First-principles data

PBE gives Cd3SSe2 in Imm2, orthorhombic a ΔE_f of -0.6 eV per atom.